Crystal & Symmetry & System & Functional & Remark & Result \\
\hline
Co$_{2}$ThAs$_{2}$ & - & slab model of the (100) surface, about 8 Å thick (on the ordered crystal's own axes), with Ru for the outermost Co & GGA-PBEsol & - & mean density of states in a window of roughly ±0.2 eV centred on E$_{F}$ 0.640 states/eV per atom; degree of spin polarisation around E$_{F}$ 12.99 %; largest on-site spin moment 0.283 Bohr magnetons \\
Sn & - & (110) film, about 10 Å thick & DFT-LDA & - & mean density of states in a window of roughly ±0.2 eV centred on E$_{F}$ 0.554 states/eV per atom \\
(010)-oriented monoclinic NbTi$_{5}$ surface & Cm & 8.5 Å film & r²SCAN & - & mean density of states in a window of roughly ±0.2 eV centred on E$_{F}$ 1.127 states/eV per atom \\
BiSn & - & slab model of the (001) surface, about 10 Å thick, with Al for the outermost Sn & GGA-PBEsol & doubtful & mean density of states in a window of roughly ±0.2 eV centred on E$_{F}$ 0.558 states/eV per atom \\
Ti2SiGe & C2/m & (100) surface, 8.7 Å film & DFT-LDA & - & mean density of states in a window of roughly ±0.2 eV centred on E$_{F}$ 0.753 states/eV per atom \\
(001)-oriented CrB-type vanadium monoboride surface & - & 7.4 Å film & GGA-PBE & - & mean density of states in a window of roughly ±0.2 eV centred on E$_{F}$ 0.425 states/eV per atom \\
tetragonal Fe$_{2}$AsI & P4mm & nanosheet, 4 layers & PBE+D3(BJ) & - & mean density of states in a window of roughly ±0.2 eV centred on E$_{F}$ 0.580 states/eV per atom; degree of spin polarisation around E$_{F}$ -1.30 %; largest on-site spin moment 2.415 Bohr magnetons \\
(110)-oriented cubic SnPtMgLi surface & F$\bar{4}$3m & 6.8 Å film & GGA-PBEsol & - & mean density of states in a window of roughly ±0.2 eV centred on E$_{F}$ 0.393 states/eV per atom \\
Cu (copper) & - & slab model of the (111) surface, about 8 Å thick & LDA (VWN) & - & mean density of states in a window of roughly ±0.2 eV centred on E$_{F}$ 0.343 states/eV per atom \\
rock-salt TaC & Fm-3m & (001) surface, 4.5 Å film & MS2 & - & mean density of states in a window of roughly ±0.2 eV centred on E$_{F}$ 0.351 states/eV per atom \\
1T-platinum diselenide & - & nanosheet, 3 layers & LDA (VWN) & doubtful & mean density of states in a window of roughly ±0.2 eV centred on E$_{F}$ 0.189 states/eV per atom \\
(100)-oriented orthorhombic TiHfN surface & Pmn2$_{1}$ & 7.8 Å film & GGA-PBEsol & - & mean density of states in a window of roughly ±0.2 eV centred on E$_{F}$ 0.825 states/eV per atom \\